DFT results

[the study of adsorption in BEEF-vdW (on RPBE's structures)] As9 Sb1 Ti2 W3(001) surface [C2/m], slab: large: spread of the adsorption energy of H over BEEF-vdW's ensemble = 0.12 eV, spread of the adsorption energy of CO over BEEF-vdW's ensemble = 0.13 eV, spread of the adsorption energy of H less that of CO over BEEF-vdW's ensemble = 0.11 eV
[the study of adsorption in BEEF-vdW (on RPBE's structures)] Zr28Ti8In8Pb5SnC20Bi6Te [Cm], (001) surface: spread of the adsorption energy of H over BEEF-vdW's ensemble = 0.12 eV, spread of the adsorption energy of OH over BEEF-vdW's ensemble = 0.20 eV
[the study of adsorption in BEEF-vdW (on RPBE's structures)] Cu1 Ge1 Ti1(112) surface [I4/mmm], slab: large: spread of the adsorption energy of H over BEEF-vdW's ensemble = 0.07 eV
[the study of adsorption in BEEF-vdW (on RPBE's structures)] Al1 C6 Ga1 Ta3 Ti4(001) surface [P2/m], slab: large: spread of the adsorption energy of H over BEEF-vdW's ensemble = 0.11 eV, spread of the adsorption energy of N over BEEF-vdW's ensemble = 0.36 eV, spread of the adsorption energy of H less that of N over BEEF-vdW's ensemble = 0.28 eV
[the study of adsorption in BEEF-vdW (on RPBE's structures)] Hf1 Pd2 Ru2 Zr2(001) surface [I4/mmm], slab: large: spread of the adsorption energy of H over BEEF-vdW's ensemble = 0.07 eV, spread of the adsorption energy of OH over BEEF-vdW's ensemble = 0.21 eV, spread of the adsorption energy of H less that of OH over BEEF-vdW's ensemble = 0.20 eV